DFT results

F-covered monoclinic ZrO$_{2}$($\bar{1}$11), 18.0 F atoms/nm², ligand transfer F* + AlCl(CH3)2 → Cl* + AlF(CH3)2, which hands Cl to a top Zr atom (originally bonded to 5 F and 3 O; already with 2 Cl in place of as many F), 1.33 nm² surface cell; r²SCAN+rVV10 (remark: the ligand ends on another atom; the starting surface has a lower form; the surface is metastable, as it has a lower form); ZPE correction to the reaction energy (separated reactants → separated products): -0.01 eV
in-layer Pt interstitial defect in free-standing ML 2H-MoTe$_{2}$; HSE06 hybrid DFT (remark: the spin is unsure; may be a broken-symmetry spin state; such sites, shapes and spins missed their lab check); total magnetic moment (spin only) in charge state -2: 2 μB
single Pt adatom on uncoated ZrN(100); r²SCAN+rVV10 (remark: the program warned about an electronic state); d$_{TS}$(ad–N), shortest, lowest-barrier hop: 2.29 Å; Δz from the clean surface's topmost atom, at the saddle point of the hop with the lowest activation energy: 1.94 Å; net Bader charge at the saddle point of the lowest-energy hopping path: -0.94 e; magnitude of the adatom's Hirshfeld magnetic moment (spin only) at the easiest hop's transition state: 0.34 μB
quartz (silicon dioxide) in #154, $\mathrm{Pb_{Si}}$ center, charge -1, spin 1/2, about C1 symmetry, nucleus: Si with 4 O at 1.57 to 1.63 Å, 3.39 Å from the atom with the most spin; HSE06 hybrid DFT (remark: the isotropic part lacks core polarization); A$_{iso}$(²⁹Si): -13.7 MHz; ²⁹Si anisotropic HFCC A$_{aniso}$ (A∥ = A$_{iso}$ + 2A_aniso): -1.31 MHz